Computed values

Q: What does TASK give for K2HfBr5I (space group I4mm) (remark: doubtful)?
A: The mean electron effective mass is 1.37 m_e.

Q: What does HSE06 hybrid DFT give for InAl4Sb2As3 (space group I-4m2)?
A: The mean electron effective mass is 0.16 m_e.

Task: estimate the r2SCAN meta-GGA result for Mg₄HgS₅ (space group R3̄m).
Answer: mean electron effective mass 0.42 m_e

Task: estimate the vdW-DF-cx result for NaCl₃ (sodium trichloride) (space group R3̄m) (uniaxially strained by +0.5% along [11̄00]).
Answer: mean electron effective mass 0.72 m_e